First-principles data

According to RPA@r²SCAN on r²SCAN+rVV10 geometries, wurtzite-structure GaN (biaxially strained (-2%) (0001) film, coherent polarization reversal through the layered hexagonal phase) (remark: not checked against measurements) has an energy barrier for polarization reversal of 721.7 meV per formula unit. At the HSE06 on r²SCAN+rVV10 geometries level, defective WZ Zn0.67Mg0.33O with an uncompensated vacancy fraction of 6.25% on the O sublattice (no applied stress, one quasirandom Zn32Mg16O45 supercell, lowest-energy route found for polarity inversion of 48 f.u., path unconstrained) (remark: not checked against measurements) shows an energy barrier for polarization reversal of 49.7 meV per formula unit. At the r²SCAN+rVV10 level, polar orthorhombic (Pca21) ZrO2 with La on 12.5% of the cation sites and Ta on 12.5% of the cation sites (no applied stress, one quasirandom Zr24La4Ta4O64 supercell, lowest-energy route found for polarity inversion of 32 f.u., path unconstrained) (remark: not checked against measurements; the polar phase is strongly distorted) shows an energy barrier for polarization reversal of 1.2 meV per formula unit. At the GGA-PBEsol level, wurtzite-structure Al0.67Sc0.33N with 16.7% of its cation sites occupied by Ga ((0001) film, 0% biaxial strain, one Al24Sc16Ga8N48 SQS, lowest-barrier unconstrained switching path found, 48 f.u.) (remark: not checked against measurements) shows an energy barrier for polarization reversal of 68.5 meV per formula unit. At the HSE06 on r²SCAN+rVV10 geometries level, wurtzite-structure AlN (biaxially strained (+3%) (0001) film, coherent polarization reversal through the layered hexagonal phase) (remark: not checked against measurements) shows an energy barrier for polarization reversal of 211.9 meV per formula unit. At the r²SCAN+rVV10 level, Gd-doped polar orthorhombic ZrO2 (Pca2₁) with Gd on 6.25% of cation sites and charge-compensating vacancies on 1.56% of O sites (stress-free, one SQS (Zr30Gd2O63), homogeneous switching, polar layers become spacers and spacers become polar) (remark: not checked against measurements) shows an energy barrier for polarization reversal of 20.2 meV per formula unit, an end-point energy difference of the switching path (final minus initial) at fixed dopant arrangement of 5.8 meV per formula unit and a Psp (half the switching charge along c) of 47.7 μC/cm². At the r2SCAN meta-GGA level, wurtzite GaN with Si on 12.5% of the cation sites and compensating vacancies on 4.17% of the cation sites (stress-free, one quasi-random Ga40Si6N48 cell, uniform polarization reversal through the layered hexagonal structure) (remark: not checked against measurements) shows an energy barrier for polarization reversal of 439.0 meV per formula unit, an end-point energy difference of the switching path (final minus initial) at fixed dopant arrangement of 8.8 meV per formula unit and a Psp (half the switching charge along c) of 136.3 μC/cm². According to r²SCAN+rVV10, Pca2₁ HfO2 with 6.25% Ce on the cation sites ((111) layer under equibiaxial strain of -2%, one Hf30Ce2O64 special quasi-random cell, domain-wall-free switching through Pbcm with oxygen displaced across the cation layers) (remark: not checked against measurements) has an energy barrier for polarization reversal of 146.0 meV per formula unit, an end-point energy difference of the switching path (final minus initial) at fixed dopant arrangement of 5.8 meV per formula unit, a Psp (half the switching charge along c) of 67.4 μC/cm² and an out-of-plane spontaneous polarization of 40.2 μC/cm². According to r2SCAN meta-GGA, wurtzite Al0.67Sc0.33N with B on 8.33% of the cation sites ((0001) film at -3% biaxial strain, one quasi-random Al28Sc16B4N48 cell, lowest unconstrained path found for polarization reversal in 48 formula units) (remark: not checked against measurements) has an energy barrier for polarization reversal of 35.8 meV per formula unit. According to GGA-PBEsol, polar orthorhombic (Pca21) Hf0.5Zr0.5O2 with Ca on 6.25% of the cation sites and Nb on 12.5% of the cation sites (stress-free, one quasi-random Hf13Zr13Nb4Ca2O64 cell, lowest unconstrained path found for polarization reversal in 32 formula units) (remark: not checked against measurements) has an energy barrier for polarization reversal of 34.2 meV per formula unit. According to GGA-PBEsol, polar orthorhombic (Pca21) ZrO2 with Y on 6.25% of the cation sites and compensating vacancies on 1.56% of the O sites ((111) film at -1% biaxial strain, one quasi-random Zr30Y2O63 cell, uniform polarization reversal with oxygen crossing the cation planes, through Pbcm) (remark: not checked against measurements) has an energy barrier for polarization reversal of 131.3 meV per formula unit, an end-point energy difference of the switching path (final minus initial) at fixed dopant arrangement of 5.0 meV per formula unit and a Psp (half the switching charge along c) of 65.8 μC/cm². At the DFT-LDA level, Ba-doped polar orthorhombic ZrO2 (Pca2₁) with Ba on 3.12% of cation sites and charge-compensating vacancies on 1.56% of O sites ((111) layer under equibiaxial strain of 0%, one Zr31BaO63 special quasi-random cell, domain-wall-free switching through Pbcm with oxygen displaced across the cation layers) (remark: not checked against measurements) shows an energy barrier for polarization reversal of 128.8 meV per formula unit, an end-point energy difference of the switching path (final minus initial) at fixed dopant arrangement of -0.1 meV per formula unit and a Psp (half the switching charge along c) of 63.2 μC/cm².